DFT results

Calculations on post-perovskite MgGeO3 in Cmcm (+0.5% biaxial strain in the (001) plane) with TASK yield a reciprocal of the direction-averaged inverse hole effective mass of 1.637 m0. Calculations on K₂CdSiS₄ in I4̄2m with DFT (PBEsol) yield a formation enthalpy of -0.87 eV per atom. Calculations on CoPt₆Pd₅ in Cmmm with PET-OMat-S (machine-learned potential) yield a compression modulus of 202 GPa. Calculations on Li3GaN2 in Ia-3 (-3% biaxial strain in the (110) plane) with r²SCAN+D3(BJ) yield a m_e* of 0.38 m0. Calculations on ZrTi5N8 in Cmmm (on the lattice of ZrTi5O8) with OFR2 yield a computed bandgap of 0.00 eV. With HSE06 hybrid DFT, we obtain for BeZnSnGeP₄ in C2 a computed bandgap of 1.73 eV. With r2SCAN meta-GGA, we obtain for K2CdGeTe4 in I-42m an atomic volume of 34.0 Å³ per atom. Calculations on AgAuGa2Te8 in P-1 with HSE06 hybrid DFT yield a computed bandgap of 0.00 eV.